{"formula": "atom of indium dislodged from its site in a GaAs lattice held at +2% strain", "xc": "VASP (LDA)", "minimum recoil energy for displacement [eV]": 9.82, "minimum electron kinetic energy for displacement (E_min) [keV]": 376, "Frenkel defect energy [eV]": 4.59, "energy barrier for return [eV]": 0.286}
{"formula": "Hg displaced from its lattice site in InAs", "xc": "VASP (LDA)", "minimum recoil energy for displacement [eV]": 6.45, "minimum electron kinetic energy for displacement (E_min) [keV]": 419, "energy barrier for return [eV]": 0.272, "defect-pair relaxation volume V_rel [Å³]": -14.5}
{"formula": "atom of cadmium dislodged from its site in a GaP lattice held at −1% strain", "xc": "VASP (LDA)", "minimum recoil energy for displacement [eV]": 9.94, "minimum electron kinetic energy for displacement (E_min) [keV]": 373, "Frenkel defect energy [eV]": 4.50, "energy barrier for return [eV]": 0.411}
{"formula": "atom of aluminum dislodged from its site in a GaAs lattice held at −2% strain", "xc": "VASP (LDA)", "minimum recoil energy for displacement [eV]": 8.50, "Frenkel defect energy [eV]": 4.09, "energy barrier for return [eV]": 0.482, "defect-pair relaxation volume V_rel [Å³]": -8.19}
{"formula": "Hg knocked out of InP at +1% strain", "xc": "VASP (LDA)", "minimum recoil energy for displacement [eV]": 7.42, "minimum electron kinetic energy for displacement (E_min) [keV]": 466, "energy barrier for return [eV]": 0.234, "defect-pair relaxation volume V_rel [Å³]": -6.79}